At the derived from HSE06, and from the study of doping limits (r2SCAN, against HSE06's band edges) level, orthorhombic AgZnGaS₃ [C222₁, orthorhombic] shows an energy span from the hole-doping limit to the electron-doping limit of 1.25 eV.

At the derived from HSE06, and from the study of doping limits (r2SCAN, against HSE06's band edges) level, orthorhombic Al₂Si₃₄C₃₅O [Pmm2, orthorhombic] shows an energy span from the hole-doping limit to the electron-doping limit of 0.85 eV.

According to derived from HSE06, and from the study of doping limits (r2SCAN, against HSE06's band edges), tetragonal Li₂Mg₁₂InGaS₁₆ [P4/mmm, tetragonal] has an energy span from the hole-doping limit to the electron-doping limit of 0.51 eV.

At the derived from HSE06, and from the study of doping limits (r2SCAN, against HSE06's band edges) level, Ba6Ca2HgSe3O18 [Immm] shows an energy span from the hole-doping limit to the electron-doping limit of 0.10 eV.

At the derived from HSE06, and from the study of doping limits (r2SCAN, against HSE06's band edges) level, triclinic NaLi₄Mg₄Zn₅BeAl₅Te₂₀ [P1, triclinic] shows an energy span from the hole-doping limit to the electron-doping limit of 0.42 eV.

According to derived from HSE06, and from the study of doping limits (r2SCAN+rVV10, against HSE06's band edges), orthorhombic SrY₂Se₄ [Pnma, orthorhombic] has an energy span from the hole-doping limit to the electron-doping limit of 2.83 eV.

According to derived from HSE06, and from the study of doping limits (r2SCAN+rVV10, against HSE06's band edges), LiMgAl2SbTe3 [Cm] has an energy span from the hole-doping limit to the electron-doping limit of 0.80 eV.

According to derived from HSE06, and from the study of doping limits (r2SCAN+rVV10, against HSE06's band edges), monoclinic Zn₂InAl₃Se₈ [C2, monoclinic] has an energy span from the hole-doping limit to the electron-doping limit of 0.84 eV.

At the derived from HSE06, and from the study of doping limits (r2SCAN, against HSE06's band edges) level, monoclinic BeSnAsP [Cc, monoclinic] shows an energy span from the hole-doping limit to the electron-doping limit of 1.49 eV.

At the derived from HSE06+D3, and from the study of doping limits (r2SCAN, against HSE06's band edges) level, chalcopyrite magnesium germanium phosphide shows an energy span from the hole-doping limit to the electron-doping limit of 1.42 eV.

At the derived from HSE06, and from the study of doping limits (r2SCAN+rVV10, against HSE06's band edges) level, pyrite-type MgSe₂ shows an energy span from the hole-doping limit to the electron-doping limit of 1.98 eV.